Simulation summary

Formula  Symmetry  Theory  n-type DOS effective mass [m0]  Conduction-band effective DOS at 300 K [per cm³]  Energy difference between the first and second conduction bands [eV]  Effective mass (holes) [m0]  Density of states effective mass of holes [m0]  Valence band effective density of states N$_v$ at 300 K [per cm³]
Rb2LiAlP2  Ibam  r2SCAN+rVV10  0.91  2.2e+19  0.00  1.9  3.7  1.8e+20